With r²SCAN+U, we obtain for Mn3CrO8 [C2/m] a largest atomic moment of 2.59 μB, a magnetisation of 0.52 T and a lead of parallel spins over the best other order of -22 meV per magnetic atom.
Calculations on DyMg7 [Im-3m] with PBE (remark: 4f moments left out) yield a net moment of 0.0 μB/atom.